Simulation summary

| formula | space group | case | functional | result |
|---|---|---|---|---|
| Al6Sr4O12Te sodalite | - | N dopant on an O site (N_{O}) | the study of a defect (r2SCAN, against HSE06's band edges) | defect formation enthalpy at mid-gap E_F under the growth conditions most favourable to the defect 1.60 eV |
| Be2SnSiAs4 | Pc | interstitial H | the study of a defect (r2SCAN+rVV10, against HSE06's band edges) | defect formation enthalpy at mid-gap E_F under the growth conditions most favourable to the defect 1.83 eV |
| kesterite ZnCu2SiS4 | I-4, no. 82 | Ni dopant on a Cu site (Ni_{Cu}) | the study of a defect (r2SCAN, against HSE06's band edges) | defect formation enthalpy at mid-gap E_F under the growth conditions most favourable to the defect 0.44 eV |
| ordered Hf0.875Zr0.125O2 | P1, no. 1 | Cu in an interstitial position (Cu_{i}) | the study of a defect (r2SCAN, against HSE06's band edges) | defect formation enthalpy at mid-gap E_F under the growth conditions most favourable to the defect 3.48 eV; mid-gap formation enthalpy ΔH_f of the Cu interstitial (Δμ_Cu = 0 relative to the element) 3.48 eV |
| ordered Mg0.75Cd0.25Te | P63/mmc, no. 194 | H in an interstitial position (H_{i}) | the study of a defect (r2SCAN+rVV10, against HSE06's band edges) | defect formation enthalpy at mid-gap E_F under the growth conditions most favourable to the defect 1.49 eV |
| aluminum tantalum oxide (AlTaO4) | I41md, no. 109 | F in an interstitial position (F_{i}) | the study of a defect (r2SCAN, against HSE06's band edges) | defect formation enthalpy at mid-gap E_F under the growth conditions most favourable to the defect 3.13 eV; mid-gap formation enthalpy ΔH_f of the F interstitial (Δμ_F = 0 relative to the element) 0.18 eV |
| rubidium copper iodide (RbCu2I3) | Pnma, no. 62 | Te dopant on an I site (Te_{I}) | the study of a defect (r2SCAN+rVV10, against HSE06's band edges) | defect formation enthalpy at mid-gap E_F under the growth conditions most favourable to the defect 0.19 eV |
| Zn3La4O4TeSe2S2 | I-4m2, no. 119 | As dopant on a Se site (As_{Se}) | the study of a defect (r2SCAN, against HSE06's band edges) | defect formation enthalpy at mid-gap E_F under the growth conditions most favourable to the defect -0.17 eV |
| AsTe2 | C2, no. 5 | H in an interstitial position (H_{i}) | the study of a defect (r2SCAN+rVV10, against HSE06's band edges) | defect formation enthalpy at mid-gap E_F under the growth conditions most favourable to the defect 1.47 eV |
| LiInSeS | Pna21 | P on S's site | the study of a defect (r2SCAN+rVV10, against HSE06's band edges) | defect formation enthalpy at mid-gap E_F under the growth conditions most favourable to the defect 1.53 eV |
| Mg2RbAsI2 | P-4m2, no. 115 | Te dopant on an I site (Te_{I}) | the study of a defect (r2SCAN+rVV10, against HSE06's band edges, with one trapped carrier's self-interaction removed) | defect formation enthalpy at mid-gap E_F under the growth conditions most favourable to the defect 0.26 eV; acceptor-related emission peak energy 1.41 eV; classical carrier capture barrier ΔE_b 1.26 eV |
| Ag2SiTe3 | Cmc21 | interstitial H | the study of a defect (r2SCAN, against HSE06's band edges) | defect formation enthalpy at mid-gap E_F under the growth conditions most favourable to the defect 1.05 eV |